| Crystal | Symmetry | Case | Method | Remark | Result |
|---|---|---|---|---|---|
| Sc3Al2N5 | I-4m2 | - | vdW-DF | doubtful: it includes the strain energy of another functional's geometry | formation energy per atom -1.76 eV atom⁻¹ |
| La2Rh4FeP3 | P-4m2 | - | PET-OMat-S (machine-learned potential) | - | volume per atom 17.1 Å^3/atom |
| rhombohedral LaFeO3 | - | -1% [11-20] uniaxial strain | r2SCAN meta-GGA | - | mean lateral strain ε_lat 0.295 % |
| BaScB2O6 | R-3 | under uniaxial strain of +2% in the [1-100] direction, other dimensions fixed | r²SCAN-L | doubtful: the cell may not be fully relaxed | average DOS within approximately ±0.2 eV of the Fermi level 0.541 states/eV per atom |
| Zr6SiSb2 | P-62m | - | HSE06 hybrid DFT | - | lowest zone-centre optic mode frequency (negative when imaginary) 103.8 1/cm |
| Cd3Hg2ZnS6 | P3m1 | - | Stillinger-Weber (force field) | - | lowest zone-centre optic mode frequency (negative when imaginary) 35.08 1/cm |
| Sn6In6P2N | C2/m | on the lattice of Ti6In6P2N | DFT (PBEsol) | - | average DOS within approximately ±0.4 eV of the Fermi level 0.342 states/eV per atom |
| Cr3Co7 | C2/m | - | r2SCAN meta-GGA | doubtful: a missing or small moment may come from starting with too little spin, or none | average DOS within approximately ±0.2 eV of the Fermi level 1.194 states/eV per atom |
| CuSiAsS | R3m | - | vdW-DF2 | - | volume per atom 21.6 Å^3/atom |
| B20 CoSi | P213 | -3% biaxial strain in the (110) plane | DFT (PBEsol) | - | total energy per atom referenced to zero strain 29.08 meV atom⁻¹; direction-averaged in-plane stress σ_ip (positive for tension) -15.19 GPa |
| CsKNa2Mg4P4 | I4mm | - | HSE06 hybrid DFT | - | theoretical density 2.377 g/cc; average distance from each atom to its closest neighbor 2.839 angstrom; length of lattice vector a 6.162 angstrom; lattice parameter c 16.16 angstrom; mean distance d_avg of the 4 nearest atoms from the P site 2.612 angstrom |
| PbGe2Si5 | Pmm2 | - | TASK | - | strong-absorption edge at α = 10 × 10⁴ cm⁻¹ 2.153 eV; reflectance at 589 nm 38.90 %; n at 589 nm 4.274; absorption index k at 589 nm 0.405; n at 193 nm 1.246; absorption index k at 193 nm 2.838 |